First-principles data

Crystal; Symmetry; Functional; Remark; Result; measured
Fe2Co5Cu3; P3m1; SevenNet-0 (machine-learned potential); -; "elastic stiffness c44 29.60 GPa; Voigt-Reuss-Hill Poisson ratio ν_VRH 0.343; polycrystalline longitudinal sound velocity 4.398 km/s; transverse sound velocity v_t of the polycrystalline aggregate 2.148 km/s; Debye temperature Θ_D from the average sound velocity 320.4 K"; -
Ti4AlC2Sb; P-6m2; PET-MAD-S 1.6 (machine-learned potential); -; "elastic stiffness c44 94.03 GPa; Voigt-Reuss-Hill Poisson ratio ν_VRH 0.221; polycrystalline longitudinal sound velocity 7.090 km/s; transverse sound velocity v_t of the polycrystalline aggregate 4.243 km/s; Debye temperature Θ_D from the average sound velocity 575.0 K"; -
B5AlN5P; P3m1; MACE-MPA-0 (machine-learned potential); -; elastic stiffness c44 141.6 GPa; -
InAl2As3; I-4m2; PET-MAD-S 1.6+D3(BJ) (machine-learned potential); -; elastic stiffness c44 45.81 GPa; -
RuCo2PdSi8; P4/mmm; SevenNet-l3i5 (machine-learned potential); doubtful: it relaxed to a cell whose proportions differ from the given one's by over 8%; "elastic stiffness c44 57.68 GPa; Voigt-Reuss-Hill Poisson ratio ν_VRH 0.405; polycrystalline longitudinal sound velocity 6.126 km/s; transverse sound velocity v_t of the polycrystalline aggregate 2.451 km/s; Debye temperature Θ_D from the average sound velocity 342.5 K"; -
PbSi2N4; I-42d; MACE-MPA-0 (machine-learned potential); -; "elastic stiffness c44 82.17 GPa; Voigt-Reuss-Hill Poisson ratio ν_VRH 0.327; polycrystalline longitudinal sound velocity 5.879 km/s; transverse sound velocity v_t of the polycrystalline aggregate 2.981 km/s; Debye temperature Θ_D from the average sound velocity 432.6 K"; -
iron; Fm-3m; DFT-r2SCAN; doubtful; "elastic stiffness c44 266.4 GPa; Voigt-Reuss-Hill Poisson ratio ν_VRH 0.257; polycrystalline longitudinal sound velocity 7.742 km/s; transverse sound velocity v_t of the polycrystalline aggregate 4.430 km/s; Debye temperature Θ_D from the average sound velocity 681.6 K"; "Fe (Im-3m): longitudinal speed of sound = 5960 m/s, or 5.96 km/s, transverse speed of sound = 3.25 km/s (298 K, isotropic average from elastic moduli), Debye temperature = 453 K (calorimetric, heat capacity Debye fit); Fe (α, bcc, Im-3m): Poisson's ratio = 0.29"
magnesium tin nitride; P3m1; PET-MAD-S 1.6 (machine-learned potential); -; "elastic stiffness c44 55.44 GPa; Voigt-Reuss-Hill Poisson ratio ν_VRH 0.282; polycrystalline longitudinal sound velocity 6.466 km/s; transverse sound velocity v_t of the polycrystalline aggregate 3.563 km/s; Debye temperature Θ_D from the average sound velocity 489.4 K"; -
Pt; Fm-3m; revTPSS; -; elastic stiffness c44 75.35 GPa; C44 = 76 GPa (fcc)
4H-copper; -; SevenNet-l3i5 (machine-learned potential); -; elastic stiffness c44 39.60 GPa; -
Zn2SnHfO6; R3; MACE-MPA-0 (machine-learned potential); -; elastic stiffness c44 78.16 GPa; -
GeSSe; P6_3mc; PET-OMat-S+D3(BJ) (machine-learned potential); -; "elastic stiffness c44 11.60 GPa; Voigt-Reuss-Hill Poisson ratio ν_VRH 0.270"; -
Ti3Cr3Al2C4; P3m1; PET-OMat-S (machine-learned potential); -; "elastic stiffness c44 112.2 GPa; Voigt-Reuss-Hill Poisson ratio ν_VRH 0.233; polycrystalline longitudinal sound velocity 8.020 km/s; transverse sound velocity v_t of the polycrystalline aggregate 4.735 km/s; Debye temperature Θ_D from the average sound velocity 691.0 K"; -
antiperovskite Mn3GaC; -; DFT-PBE; -; "elastic stiffness c44 95.99 GPa; highest spin moment of any atom 1.218 Bohr magnetons; Voigt-Reuss-Hill Poisson ratio ν_VRH 0.262; polycrystalline longitudinal sound velocity 7.101 km/s; transverse sound velocity v_t of the polycrystalline aggregate 4.034 km/s; Debye temperature Θ_D from the average sound velocity 599.8 K"; ordered moment = 1.8 μB (cubic, for Mn, 4.2 K)
hexagonal lanthanum oxide; -; MACE-MPA-0 (machine-learned potential); -; elastic stiffness c44 55.60 GPa; -
In4Se3S; P3m1; PET-OMat-S+D3(BJ) (machine-learned potential); -; elastic stiffness c44 4.02 GPa; -